Relaxed structures from a DFT study of the aqueous equilibrium [Ru(C3H2O4)(H2O)4] + H2O ⇌ [Ru(C3H2O4)(OH)(H2O)4]⁻ + H⁺; ligand, in any protonation state: malonate

They can include metastable forms and fragments. Learned potentials proposed many of the starting structures.

A dissolved species (3 C, 9 H, 8 O and 1 Ru atoms, charge -1, singlet), relaxed in B3LYP-D4 in a continuum of water:
21
pbc="F F F"
Ru -0.352 -0.603 0.181
O 1.696 -0.622 -0.216
C 2.362 0.411 -0.574
O 3.607 0.401 -0.698
C 1.598 1.697 -0.895
C 0.663 2.214 0.198
O -0.239 1.423 0.648
O 0.784 3.393 0.596
H 2.31 2.484 -1.166
H 0.966 1.478 -1.771
O -0.817 -0.544 -1.856
O 0.183 -0.826 2.315
O -0.491 -2.696 -0.441
O -2.473 -0.619 0.671
H -2.799 0.26 0.927
H 0.241 0.054 2.725
H -1.255 -3.175 -0.083
H -1.71 -0.191 -1.98
H -0.773 -2.367 -1.33
H -3.02 -0.872 -0.091
H -0.481 -1.3 2.84

A dissolved species (3 C, 11 H, 9 O and 1 Ru atoms, charge -1, singlet), relaxed in B3LYP-D4 in a continuum of water:
24
pbc="F F F"
Ru -0.355 -1.196 0.352
O -0.374 0.895 0.38
C -0.58 1.624 -0.646
O -1.232 1.26 -1.662
C 0.101 2.972 -0.646
C 1.574 2.867 -1.106
O 2.079 1.719 -1.288
O 2.188 3.95 -1.268
H -0.417 3.677 -1.311
H 0.109 3.398 0.369
O -1.539 -1.303 -1.437
O 1.416 -0.863 -0.924
O -2.06 -1.611 1.473
O 0.863 -1.08 2.128
O -0.371 -3.369 0.451
H -1.966 -1.276 2.376
H 1.151 -0.168 2.306
H 1.619 0.11 -1.027
H 0.361 -3.76 0.956
H -1.563 -0.319 -1.657
H 0.369 -1.344 2.922
H -2.455 -1.555 -1.237
H 2.225 -1.256 -0.565
H -1.142 -3.371 1.061

A dissolved species (3 C, 9 H, 8 O and 1 Ru atoms, charge -1, singlet), relaxed in B3LYP-D4 in a continuum of water:
21
pbc="F F F"
Ru -0.57 -0.39 0.171
O 1.485 -0.469 -0.145
C 2.209 0.547 -0.438
O 3.456 0.49 -0.496
C 1.51 1.865 -0.77
C 0.529 2.395 0.278
O -0.413 1.626 0.679
O 0.657 3.57 0.685
H 2.263 2.632 -0.981
H 0.924 1.688 -1.688
O -1.281 0.103 -1.735
O 0.027 -0.851 2.247
O -0.749 -2.506 -0.319
O -2.745 -0.257 0.369
H -2.766 -0.104 -0.61
H -0.335 -1.686 2.585
H 0.048 -2.853 -0.753
H -1.174 -0.651 -2.332
H -0.873 -3.076 0.458
H -3.193 -1.106 0.511
H 0.992 -0.966 2.285

A dissolved species (3 C, 11 H, 9 O and 1 Ru atoms, charge -1, singlet), relaxed in B3LYP-D4 in a continuum of water:
24
pbc="F F F"
Ru -0.348 -1.146 0.382
O -0.355 0.948 0.452
C -0.549 1.7 -0.558
O -1.201 1.365 -1.586
C 0.142 3.043 -0.529
C 1.612 2.939 -0.998
O 2.222 4.023 -1.169
O 2.12 1.791 -1.173
H -0.375 3.768 -1.173
H 0.159 3.443 0.497
O -1.505 -1.192 -1.422
O 1.476 -0.792 -0.808
O -2.071 -1.573 1.471
O 0.835 -1.061 2.189
O -0.367 -3.317 0.418
H -1.987 -1.264 2.385
H 0.303 -1.249 2.981
H 1.419 -1.161 -1.702
H 0.365 -3.722 0.912
H -1.53 -0.202 -1.616
H 1.552 -1.716 2.212
H -2.423 -1.457 -1.249
H 1.648 0.184 -0.937
H -1.142 -3.354 1.02

A dissolved species (3 C, 11 H, 9 O and 1 Ru atoms, charge -1, singlet), relaxed in B3LYP-D4 in a continuum of water:
24
pbc="F F F"
Ru 0.749 1.078 -0.142
O -2.656 -1.207 0.396
C -2.409 -2.426 0.152
O -3.284 -3.311 -0.018
C -0.936 -2.885 0.045
C 0.02 -1.779 0.423
O 0.279 -0.929 -0.492
O 0.443 -1.702 1.609
H -0.768 -3.199 -0.997
H -0.803 -3.762 0.694
O 1.313 3.164 0.108
O 2.707 1.139 -0.852
O -1.329 1.119 0.599
O 0.137 1.461 -2.175
O 1.407 0.687 1.863
H 3.305 0.684 -0.242
H -0.489 0.797 -2.507
H 0.886 3.776 -0.514
H 0.905 1.194 2.519
H -1.895 1.751 0.133
H 0.901 1.403 -2.775
H 1.09 -0.267 1.944
H -1.777 0.232 0.495
H 2.206 2.985 -0.268

A dissolved species (3 C, 9 H, 8 O and 1 Ru atoms, charge -1, singlet), relaxed in B3LYP-D4 in a continuum of water:
21
pbc="F F F"
Ru 0.602 -0.087 -0.394
O -0.289 -1.698 0.588
C -1.406 -1.62 1.21
O -1.882 -2.574 1.862
C -2.193 -0.311 1.124
C -1.43 0.93 1.592
O -0.333 1.213 0.998
O -1.91 1.632 2.51
H -2.44 -0.153 0.061
H -3.124 -0.407 1.693
O 1.549 1.583 -1.418
O 2.157 -0.133 1.103
O -0.832 -0.244 -1.997
O 1.466 -1.413 -1.795
H 2.219 -1.001 -2.243
H 1.942 0.481 1.827
H -0.924 0.565 -2.527
H 1.474 2.422 -0.934
H 3.021 0.162 0.773
H 2.503 1.461 -1.559
H -0.17 -0.808 -2.476

A dissolved species (3 C, 11 H, 9 O and 1 Ru atoms, charge -1, singlet), relaxed in B3LYP-D4 in a continuum of water:
24
pbc="F F F"
Ru -0.595 0.626 0.918
O 0.406 -0.276 -2.917
C 0.806 -1.475 -3.024
O 0.962 -2.076 -4.114
C 1.119 -2.279 -1.742
C 1.098 -1.399 -0.513
O -0.05 -1.176 -0.006
O 2.174 -0.879 -0.108
H 0.355 -3.068 -1.661
H 2.099 -2.761 -1.868
O -2.591 0.201 0.518
O 1.496 1.087 1.448
O -0.26 1.482 -1.026
O -0.995 -0.314 2.816
O -1.292 2.531 1.698
H -2.655 -0.38 -0.254
H 0.464 2.128 -1.021
H -1.172 2.631 2.657
H 1.792 1.929 1.07
H -1.933 -0.577 2.789
H -0.924 0.282 3.58
H -2.251 2.611 1.559
H 0.016 0.783 -1.69
H 1.93 0.37 0.892

A dissolved species (3 C, 11 H, 9 O and 1 Ru atoms, charge -1, singlet), relaxed in B3LYP-D4 in a continuum of water:
24
pbc="F F F"
Ru -0.272 -1.038 -0.775
O 1.791 2.118 0.839
C 1.042 2.855 1.55
O 1.355 3.999 1.962
C -0.36 2.339 1.947
C -0.562 0.896 1.543
O -0.885 0.69 0.33
O -0.332 -0.018 2.386
H -1.095 2.983 1.441
H -0.479 2.468 3.032
O -0.524 0.147 -2.562
O 1.686 -0.219 -0.433
O -2.153 -1.997 -1.209
O 0.312 -2.709 -1.9
O -0.096 -2.204 1.016
H -0.15 -0.285 -3.349
H -0.074 1.007 -2.512
H 2.182 -0.063 -1.251
H 1.664 0.663 0.044
H -2.577 -2.408 -0.438
H -1.714 -2.732 -1.693
H 0.615 -2.442 -2.781
H -0.162 -1.461 1.696
H 0.789 -2.588 1.116

A dissolved species with 12 outer waters (3 C, 33 H, 20 O and 1 Ru atoms, charge -1, singlet), relaxed in B3LYP-D4 in a continuum of water:
57
pbc="F F F"
Ru -0.686 0.239 0.364
O 1.143 -0.048 -0.656
C 1.695 0.796 -1.437
O 2.784 0.57 -2.018
C 0.993 2.123 -1.705
C 0.522 2.853 -0.455
O -0.398 2.302 0.243
O 1.033 3.948 -0.136
H 1.654 2.773 -2.286
H 0.102 1.889 -2.308
O -1.822 0.104 -1.397
O 0.461 0.426 2.238
O -1.082 -1.9 0.583
O -2.538 0.506 1.469
H -2.714 1.474 1.583
H 0.815 1.343 2.359
H -0.875 -2.277 1.484
H -1.349 -0.421 -2.068
H -2.04 -2.018 0.473
H -3.272 0.132 0.916
H -0.159 0.261 2.989
O -4.096 -0.58 -0.443
H -4.193 -1.542 -0.384
H -3.211 -0.413 -0.933
O 1.529 2.962 2.562
H 1.33 3.46 1.741
H 1.058 3.442 3.261
O 0.079 -3.49 -1.314
H -0.416 -2.996 -0.616
H -0.333 -4.366 -1.362
O 4.257 -1.772 -2.009
H 3.77 -0.918 -2.066
H 3.74 -2.235 -1.319
O 4.086 2.334 -3.654
H 3.601 1.708 -3.063
H 4.831 1.819 -3.997
O -2.648 2.439 -2.24
H -2.317 1.531 -1.939
H -3.539 2.276 -2.583
O -0.431 -2.804 3.01
H 0.54 -2.582 2.964
H -0.494 -3.75 3.211
O -0.289 -1.552 -3.277
H -0.161 -2.317 -2.67
H -0.808 -1.904 -4.015
O 2.344 -2.427 -0.05
H 1.69 -3.048 -0.431
H 1.968 -1.543 -0.292
O -1.56 -0.4 3.91
H -2.093 -0.159 3.12
H -1.28 -1.324 3.739
O 2.039 -1.834 2.624
H 2.209 -2.139 1.7
H 1.621 -0.952 2.502
O -2.433 3.202 1.728
H -3.036 3.722 1.175
H -1.62 3.074 1.177

A dissolved species with 12 outer waters (3 C, 33 H, 20 O and 1 Ru atoms, charge -1, singlet), relaxed in B3LYP-D4 in a continuum of water:
57
pbc="F F F"
Ru -0.936 0.543 -0.436
O 1.106 0.138 -0.741
C 2.006 1.014 -0.982
O 3.218 0.705 -1.103
C 1.593 2.466 -1.173
C 0.702 3.053 -0.083
O -0.417 2.49 0.156
O 1.086 4.08 0.525
H 2.486 3.087 -1.291
H 1.014 2.496 -2.111
O -1.193 1.078 -2.468
O -0.621 -0.011 1.651
O -1.471 -1.5 -0.929
O -3.037 0.927 -0.106
H -3.129 1.661 0.55
H -0.844 0.683 2.315
H -2.37 -1.699 -0.591
H -2.081 1.449 -2.57
H -1.497 -1.597 -1.909
H -3.465 0.128 0.273
H -1.083 -0.831 1.945
O 0.389 4.109 3.155
H -0.134 4.904 3.339
H 0.585 4.15 2.183
O -1.19 1.926 3.524
H -0.577 2.706 3.456
H -1.184 1.661 4.455
O 2.085 -1.743 1.157
H 2.824 -1.989 0.559
H 1.614 -1.066 0.629
O -3.754 -1.631 0.611
H -3.178 -2.008 1.323
H -4.558 -2.17 0.587
O -1.059 -1.169 -3.585
H -1.151 -0.189 -3.22
H -1.637 -1.253 -4.356
O 0.262 -3.784 1.315
H 0.185 -4.051 0.368
H 0.947 -3.069 1.295
O -1.803 -2.41 2.309
H -1.078 -2.992 1.938
H -1.897 -2.655 3.242
O 0.29 -4.395 -1.397
H 0.658 -3.555 -1.775
H -0.603 -4.46 -1.767
O 3.96 -1.93 -0.955
H 3.402 -2.376 -1.612
H 3.706 -0.977 -1.042
O -2.726 3.11 1.486
H -1.854 3.11 1.025
H -2.493 2.734 2.358
O 5.242 2.516 -1.471
H 4.504 1.873 -1.34
H 6.047 1.981 -1.407
O 1.29 -2.074 -2.474
H 1.293 -1.369 -1.791
H 0.525 -1.827 -3.041

A dissolved species with 12 outer waters (3 C, 35 H, 21 O and 1 Ru atoms, charge -1, singlet), relaxed in B3LYP-D4 in a continuum of water:
60
pbc="F F F"
Ru -1.159 -0.354 0.574
O -1.013 1.743 0.608
C -1.031 2.479 -0.437
O -1.67 2.215 -1.484
C -0.126 3.698 -0.405
C 1.274 3.318 -0.917
O 1.802 2.254 -0.452
O 1.824 4.075 -1.749
H -0.533 4.508 -1.022
H -0.009 4.048 0.632
O -2.225 -0.371 -1.28
O 0.654 -0.254 -0.6
O -2.944 -0.403 1.734
O 0.025 -0.35 2.389
O -1.15 -2.531 0.519
H -3.569 0.257 1.401
H 0.717 0.367 2.36
H 1.108 0.614 -0.5
H -0.458 -2.862 1.145
H -2.235 0.592 -1.515
H -0.563 -0.151 3.16
H -3.156 -0.702 -1.236
H 1.312 -0.966 -0.409
H -2.029 -2.867 0.824
O 4.072 1.195 -1.548
H 4.3 1.914 -2.177
H 3.26 1.556 -1.112
O 0.691 -1.144 -3.257
H 0.591 -0.639 -2.421
H 0.43 -2.044 -2.974
O -1.278 2.834 3.147
H -1.117 2.51 2.233
H -1.558 2.027 3.623
O 4.135 3.538 -3.09
H 4.791 4.192 -2.806
H 3.315 3.755 -2.573
O -3.748 -2.744 1.177
H -3.518 -1.79 1.497
H -4.209 -3.19 1.901
O -2.019 0.249 4.031
H -2.364 -0.294 4.754
H -2.51 -0.03 3.177
O 0.032 -3.48 -1.776
H -0.172 -4.414 -1.93
H -0.529 -3.201 -1.012
O 1.047 -2.884 2.092
H 1.649 -2.762 1.33
H 0.803 -1.965 2.35
O -4.686 -1.559 -1.107
H -4.785 -2.181 -1.844
H -4.48 -2.119 -0.32
O 2.283 -2.465 -0.446
H 2.874 -2.106 -1.152
H 1.598 -2.968 -0.943
O 3.49 -1.262 -2.621
H 3.694 -0.353 -2.283
H 2.581 -1.195 -2.988
O 1.884 1.573 2.191
H 2.783 1.225 2.29
H 1.826 1.863 1.247

A dissolved species with 12 outer waters (3 C, 35 H, 21 O and 1 Ru atoms, charge -1, singlet), relaxed in B3LYP-D4 in a continuum of water:
60
pbc="F F F"
Ru -1.131 -0.605 0.341
O -1.093 1.45 -0.153
C -1.106 1.912 -1.345
O -1.687 1.358 -2.311
C -0.28 3.167 -1.554
C 1.216 2.855 -1.414
O 1.625 1.719 -1.802
O 1.965 3.754 -0.946
H -0.443 3.57 -2.564
H -0.558 3.936 -0.82
O -2.214 -1.083 -1.473
O 0.761 -0.71 -0.738
O -2.963 -0.499 1.407
O 0.017 -0.107 2.093
O -1.117 -2.71 0.795
H -3.065 0.369 1.823
H -0.052 0.856 2.3
H 0.978 0.147 -1.174
H -0.242 -3.174 0.791
H -2.121 -0.213 -1.955
H -0.211 -0.591 2.926
H -3.177 -1.157 -1.24
H 1.531 -0.867 -0.128
H -1.564 -2.893 1.65
O -4.672 -1.2 -0.386
H -5.237 -0.458 -0.647
H -4.105 -0.857 0.388
O 0.422 0.625 -4.105
H -0.473 0.79 -3.752
H 0.976 0.973 -3.374
O -0.423 2.592 2.191
H -0.684 2.357 1.269
H 0.3 3.252 2.084
O 1.137 -3.054 -2.145
H 1.041 -2.147 -1.775
H 0.224 -3.267 -2.449
O -0.574 -1.523 4.349
H -0.828 -0.949 5.087
H -1.422 -1.915 4.018
O 1.537 4.514 1.678
H 1.681 4.308 0.724
H 2.389 4.327 2.1
O -2.7 -2.463 3.014
H -2.918 -1.643 2.434
H -3.537 -2.89 3.246
O 4.555 3.412 -0.116
H 4.517 3.557 0.841
H 3.624 3.541 -0.43
O 1.268 -3.957 0.437
H 1.191 -4.922 0.493
H 1.277 -3.752 -0.533
O -1.527 -3.351 -2.859
H -1.961 -4.079 -2.391
H -1.804 -2.536 -2.371
O 4.078 0.796 -0.989
H 3.214 1.117 -1.348
H 4.448 1.611 -0.585
O 3.009 -1.021 0.716
H 3.514 -0.383 0.145
H 3.394 -1.891 0.532
